First-principles data

| Crystal | Space group | Functional | Remark | Mixing energy relative to In₂GaAlSb₄ and In₂GaAlAs₄ in the Pmm2 structure [meV per atom] |
|---|---|---|---|---|
| In4Ga2Al2SbAs7 | Amm2 | HSE06 | doubtful: it includes the strain energy of another functional's geometry | 7.013 |